Simulation summary

transition-state theory on HSE06-D3(BJ)//r2SCAN+rVV10 gives the reaction N-H* + Hf(NEtMe)4 → N-Hf(NEtMe)3* + HNEtMe (Hf(NEtMe)4 = tetrakis(ethylmethylamido)hafnium) at a full inhibitor layer of acetic acid (bound by AcOH + NH2* → C2H3O2* + NH3; 4.3 per nm²), less one molecule per cell, on amorphous Si3N4 with 4.3 NH2 and 4.3 NH per nm² (1.16 nm² cell, gas at 10 Pa) (remark: not checked against measurements; its edge-sharing tetrahedra may be unusually reactive; one patch of a glass that a learned potential made; the slab has a lower form; with estimated vibrations) a log10 of the back-reaction rate constant in s⁻¹ at 250 °C of 12.5 and a log10 of the probability of reaction per gas-surface collision at 250 °C of -11.8.
rev-vdW-DF2//r2SCAN+rVV10 gives the etch step SOCl2(g) → Cl (on 1 Al) + SOCl (on 1 Al and 1 N) (SOCl2 breaking its S-Cl bond) on unpassivated AlN(10-10) surface (0.93 nm² cell) (remark: not checked against measurements) an energy of the product state with respect to the non-interacting reactants of -4.51 eV.
ωB97M-V//ωB97X-D3(BJ) predicts that the gas-phase dissociative ionization e⁻ + GeMe2(NMe2) → GeMe2⁺ + NMe2 + 2 e⁻ (remark: not checked against measurements) has a thermochemical onset at 0 K of 9.78 eV.
r²SCAN predicts that O migration by the interstitial mechanism in WC (space group P-6m2) (remark: not checked against measurements; a lower path may have been missed) has an Em (3D diffusion, without ZPE) of 2.89 eV and a 3D migration energy barrier Em with zero-point correction of 2.84 eV.